Calculated properties

| compound | symmetry | system | functional | enthalpy difference with respect to the I41/amd structure [meV per atom] |
|---|---|---|---|---|
| LaVO<sub>4</sub> (lanthanum orthovanadate) | P4/nbm | external pressure of 1.5 GPa | DFT-r2SCAN | 52.18 |